[r2SCANh] cubic HfMg7Li6P8 (space group #216): calculated bandgap energy = 2.5 eV